First-principles data

## m-hafnium(IV) oxide, missing O atom next to an Y substitutional on Hf, oxygen site having 3 hafnium neighbours, mean distance 2.08 Å, excess of spin-up over spin-down worth 0 μB at charge -1 and 1 μB at charge -2
DD-r2SCAN results
remark: the pair isn't bound at some charges; such values missed their lab check
vertical photoionisation energy for electron release from charge state -2: 1.36 eV

## the aqueous reaction SiF3(Ge(SiH3)3) + H2O2 → SiF3(OGe(SiH3)3) + H2O, undissociated molecules at 1 mol/L in pure water, no explicit solvent
ωB97M-V/C-PCM//B3LYP-D4 results
remark: checked against only a few measurements
Δ$_r$G(25 °C): -442.0 kJ/mol

## product complex of the gas-phase ligand exchange Pt(acac)2 + Al(CH3)2Cl → Pt(acac)Cl + Al(acac)(CH3)2, singlet; acac: acetylacetonate
r2SCAN-D4//ωB97X-D3(BJ) results
remark: not checked against measurements
relative enthalpy at 298 K (vs. separated reactants): -137.1 kJ/mol

## EtSH adsorbed on GaN(10-10), with one OH on each top Ga and one H on each top N, adsorbed without dissociation, 1.01/nm²
r2SCAN+rVV10 results
net atoms-in-molecules (Bader) charge on the adsorbate: 0.01 e
change in vacuum level on adsorption: -0.22 eV

## amorphous SiO$_2$ surface with OSiMe3 and OH coverages of 2.1 and 2.1 nm⁻², respectively, etch step (*O)3Si(OSi(CH3)3) + H2O(g) → (*O)3Si(OH) + Si(CH3)3(OH)(g) (H2O replacing OSi(CH3)3), Si site, reactant r(Si-O) = 1.59, 1.61, 1.65, 1.65 Å, rupture of the 1.59 Å bond, A$_{cell}$ = 1.45 nm²
HSE06-D3(BJ)//r2SCAN+rVV10 with a CCSD(T) cluster correction results
remark: r2SCAN+rVV10 missed its lab check on barriers; one patch of a glass that a learned potential made; one site of one small amorphous model
activation energy from the adsorbed state: 1.37 eV
ΔE$_{TS}$ vs. isolated reactants: 1.09 eV
reverse activation energy relative to the adsorbed products: 1.25 eV
overall activation energy (maximum energy rise from any state to any later state, desorption included): 1.37 eV

## 2H-moly disulfide, C at an interstitial site
DD-RSH-CAM results
remark: a lower state may be missing; a charge may not be stable; this method missed its lab check
(-/2-) double acceptor level above the valence band: 1.11 eV
(-/2-) double acceptor level below the conduction band: 0.27 eV

## amorphous In-Zn oxide (In:Zn = 1:3), O atom (neighbours Zn at 2.05 Å (which has 4 O), In at 2.07 Å (5 O), In at 2.15 Å (5 O), In at 2.39 Å (5 O); 3.62 Å from the defect) at an O vacancy holding one H (charge -1; as H on metal; the missing O was bonded to 2 In and 2 Zn; nearest metals Zn at 1.9 Å, In at 1.9 Å, Zn at 2.1 Å, In at 2.4 Å and Zn at 2.7 Å)
HSE06 on r2SCAN geometries results
remark: such values missed their lab check; a learned potential made the glass; it may ionize in a larger cell; metals trap two of the electrons, and in HSE06 such forms are almost never as stable as charge +1
¹⁷O C_Q: 3.47 MHz
electric field gradient asymmetry parameter: 0.44

## amorphous Si3N4 with 4.3 NH2 and 4.3 NH per nm², etch step (*N)2(*NH)SiF + H2O(g) → (*N)2SiF(OH)···*NH2 (H2O adding across the Si-N back bond (to *NH)), at the Si that starts bonded to F at 1.61, N at 1.70, N at 1.78 and N at 1.82 Å, 1.16 nm² cell
HSE06-D3(BJ)//r2SCAN+rVV10 results
remark: r2SCAN+rVV10 missed its lab check on barriers; its edge-sharing tetrahedra may be unusually reactive; one patch of a glass that a learned potential made; one site of one small amorphous model; other bonds change too; the surface is metastable, as it has a lower form
reverse activation barrier: 4.02 eV

## hydroxylated hexagonal La2O3(0001), with 10.0 OH per nm², Ta atom (in C6H18N3Ta; bonded to 3 N, and to 3 O of the surface) of the adsorbed product of the step O-H* + O-Ta(NMe2)4* → (O)2Ta(NMe2)3* + HNMe2 (earlier: Ta(NMe2)5 binds at O-H and loses NMe2 as HNMe2), coverage 0.83 per nm²
r2SCAN ΔSCF on r2SCAN+rVV10 geometries results
remark: not checked against measurements; one of several forms of this termination; the surface is metastable, as it has a lower form; the product may have lower forms; a little less sure, as it converged slowly; less sure for a transition metal in a compound
Ta 4f7/2 core-level shift vs. Ta bonded to 5 N in gas-phase pentakis(dimethylamido)tantalum: -1.22 eV
final-state (screening) part of the Ta 4f7/2 shift (relative to Ta bonded to 5 N in gaseous Ta(NMe2)5): -0.66 eV

## amorphous indium zinc oxide with an atomic In:Zn ratio of 2:1, In atom (bonded to 5 O; 1.95 Å from the defect) at an O vacancy (charge +2; the missing O was bonded to 3 In; nearest metals In at 1.9 Å, In at 2.2 Å, In at 2.5 Å, In at 3.0 Å and In at 3.2 Å)
r²SCAN results
remark: not checked against measurements; a learned potential made the glass; without the cell's charged background, about 0.2 eV higher per unit of positive charge; with the core hole its sign may differ
In 1s binding energy shift in the initial-state approximation, relative to the In mean in the pristine film: 0.38 eV
initial-state contribution to the In 1s binding energy shift, referenced to the same atom with no defect present: 0.27 eV

## amorphous In-Ga-Zn oxide (In:Ga:Zn = 1:3:6), O atom (bonded to 2 Ga and 1 Zn; 3.03 Å from the defect) at an O vacancy (charge 0; the missing O was bonded to 2 Ga and 2 Zn; nearest metals Ga at 1.5 Å, Zn at 1.6 Å, Zn at 2.3 Å, Ga at 2.7 Å and Ga at 3.5 Å)
HSE06 on r2SCAN geometries results
remark: such values missed their lab check; a learned potential made the glass
¹⁷O C_Q: 3.79 MHz

## hydroxylated (0001) slab of wurtzite ZnO (bridging OH: 5.6 nm⁻²), C atom (in C5H13InNO; bonded to 2 H, N and C) of the adsorbed product of the step O-InMe(dmp)* + H2O → O-In(OH)(dmp)* + CH4 (earlier: InMe2(dmp) binds at O-H and loses Me as CH4; dmp = 3-dimethylaminopropyl), surface coverage 0.92 nm⁻²
r2SCAN+rVV10 results
remark: the slab has an unscreened polarization field; the product may have lower forms
shortest C–H bond length: 1.09 Å
longest C–H bond length: 1.10 Å
carbon–nitrogen bond length: 1.47 Å
carbon–carbon bond length: 1.53 Å
height above the topmost non-hydrogen atom of the adsorbate-free surface: 3.9 Å

## bare (0001)-oriented ruthenium surface, ordered monolayer of the carboxylic acid C12H22O2 (R-COOH → RCOO* + ½ H2, R = undec-10-enyl), 3.97 × 10¹⁴ molecules/cm², 1 per cell
r2SCAN+rVV10 on rev-vdW-DF2 geometries results
remark: this kind of calculation missed its lab check; such changes were mostly too negative
work function change upon coating: -1.42 eV

## extra H atom at an interstitial site near the amorphous Y$_2$O$_3$/amorphous SiO$_2$ interface, in a-Y$_2$O$_3$, 5.6 Å from interface 2, nearest neighbours 1 O + 1 Y (q = +1) and 4 Y (q = -2)
HISS results
remark: one site in one model; the H stays a proton, with its electrons on the stack's own atoms; its depth differs with its charge; the same calculation in HSE06 missed its lab check
effective electron correlation energy, U_eff, of the defect in charge state 0: -2.16 eV
effective electron correlation energy, U_eff, of the defect in charge state -1: 3.79 eV

## SiHCl3 adsorbed on Co/Si-terminated CoSi(100) precovered with 2.6 acac per nm², 1.56 nm² cell, acac: acetylacetonate
rev-vdW-DF2 results
net QTAIM charge on the adsorbate: -0.01 e
change in work function due to adsorption: 0.29 eV
largest harmonic frequency of the adsorbed species: 2271 cm^-1

## amorphous In-Ga oxide (In:Ga = 3:1), O atom (bonded to 3 In; 2.99 Å from the defect) at an O vacancy (charge 0; the missing O was bonded to 2 In and 1 Ga; nearest metals In at 1.6 Å, Ga at 1.6 Å, In at 2.3 Å, In at 3.2 Å and Ga at 3.5 Å)
HSE06 on r2SCAN geometries results
remark: such values missed their lab check; a learned potential made the glass
¹⁷O C_Q: 5.34 MHz